First-principles data

* Ir2VZn (P4/mmm, no. 123): GGA-PBEsol electronic density of states near the Fermi level (within about 0.4 eV) 0.740 states/eV per atom
* Ba6MgO2Pb (Fm-3m, no. 225): r²SCAN electronic density of states near the Fermi level (within about 0.4 eV) 0.662 states/eV per atom, Hill-averaged shear modulus G_H 15.51 GPa, polycrystalline Young's modulus (Hill) 40.24 GPa, Poisson's ratio (Voigt–Reuss–Hill average) 0.297, longitudinal sound speed in the polycrystalline material 3.177 km s⁻¹, isotropic aggregate V_S 1.707 km s⁻¹
* C11b AlCr2 (I4/mmm, no. 139), cadmium substituting for aluminum (Cd_Al), substituted fraction x = 1/9: r2SCAN+rVV10 electronic density of states near the Fermi level (within about 0.4 eV) 0.717 states/eV per atom
* Co3GeHf2 (P63/mmc, no. 194): optPBE-vdW electronic density of states near the Fermi level (within about 0.4 eV) 0.875 states/eV per atom
* Bi2FeHf3Zr3 (P-62m, no. 189): LDA electronic density of states near the Fermi level (within about 0.4 eV) 0.949 states/eV per atom
* cubic perovskite FeO3Sr (Pm-3m, no. 221): r2SCAN-L electronic density of states near the Fermi level (within about 0.4 eV) 0.242 states/eV per atom, near-E_F spin polarization -33.74 %, highest spin moment of any atom 2.863 μ_B [lab value: ordered moment = 2.7 μB (cubic perovskite, for Fe, 77 K, stoichiometric, helical order)]
* AlPdRhZn (P4mm, no. 99): r²SCAN electronic density of states near the Fermi level (within about 0.4 eV) 0.297 states/eV per atom
* Co3Ni (I4/mmm), Zn substituting for Co (site 2 of 2), 1 in 24: r2SCAN+rVV10 electronic density of states near the Fermi level (within about 0.4 eV) 0.812 states/eV per atom, near-E_F spin polarization -66.92 %, total magnetic moment per cell 47.39 μ_B, highest spin moment of any atom 1.983 μ_B
* CrFe3Nb2 (R-3m, no. 166): MGGAC electronic density of states near the Fermi level (within about 0.4 eV) 1.258 states/eV per atom
* Ca2NPdRh (P4/mmm, no. 123), neutral antisite palladium on the calcium sublattice (Pd_Ca), 40-atom supercell: GGA-PBEsol electronic density of states near the Fermi level (within about 0.4 eV) 0.447 states/eV per atom
* In5Zn2Zr4 (P2/m, no. 10): LDA (VWN) electronic density of states near the Fermi level (within about 0.4 eV) 0.500 states/eV per atom
* AgLa2Si3 (Fmmm, no. 69), neutral antisite silver on the silicon sublattice (Ag_Si) (site 2 of 2), 24-atom supercell: r²SCAN electronic density of states near the Fermi level (within about 0.4 eV) 0.459 states/eV per atom
* Mo2S8TaZr (P-6m2, no. 187), neutral antisite molybdenum on the sulfur sublattice (Mo_S) (site 2 of 4), 36-atom supercell: rev-vdW-DF2 electronic density of states near the Fermi level (within about 0.4 eV) 0.462 states/eV per atom
* WGeSi (Fmm2): r2SCAN+rVV10 electronic density of states near the Fermi level (within about 0.4 eV) 0.154 states/eV per atom
* Ag4Ti (C2/m, no. 12), scandium substituting for titanium (Sc_Ti), substituted fraction x = 1/6: HSE12 electronic density of states near the Fermi level (within about 0.4 eV) 0.317 states/eV per atom
* BiLaSbY (R3m, no. 160), selenium substituting for antimony (Se_Sb), substituted fraction x = 1/7: HSE electronic density of states near the Fermi level (within about 0.4 eV) 0.114 states/eV per atom
* Nb2S6W (C2/m, no. 12): rVV10 electronic density of states near the Fermi level (within about 0.4 eV) 0.362 states/eV per atom
* CSc3Si (Pm-3m, no. 221): LDA electronic density of states near the Fermi level (within about 0.4 eV) 0.440 states/eV per atom
* Ba3Bi2O9Sc (P-3m1, no. 164), neutral antisite scandium on the barium sublattice (Sc_Ba) (site 2 of 2), 30-atom supercell: optB88-vdW electronic density of states near the Fermi level (within about 0.4 eV) 0.057 states/eV per atom
* α-CTa2 (P-3m1, no. 164), tin substituting for tantalum (Sn_Ta), substituted fraction x = 1/18: LDA electronic density of states near the Fermi level (within about 0.4 eV) 0.302 states/eV per atom
* TiRu2Ni2Al3 (Amm2): r²SCAN electronic density of states near the Fermi level (within about 0.4 eV) 0.434 states/eV per atom
* Au3Ag4In5 (Cm), Cd substituting for In (next to 4 Ag, 2 Au and 3 In), 1 in 15: GGA-PBEsol electronic density of states near the Fermi level (within about 0.4 eV) 0.265 states/eV per atom
* Al5Co2 (P63/mmc, no. 194), antimony substituting for aluminum (Sb_Al) (next to 6 Al and 6 Co), substituted fraction x = 1/20: r²SCAN (remark: doubtful: the average over energy may be far from the value at the Fermi level itself, and can even change the other way) electronic density of states near the Fermi level (within about 0.4 eV) 0.301 states/eV per atom
* Ru7Si6Zr4 (Im-3m, no. 229), titanium substituting for zirconium (Ti_Zr), substituted fraction x = 1/8: HSE electronic density of states near the Fermi level (within about 0.4 eV) 0.315 states/eV per atom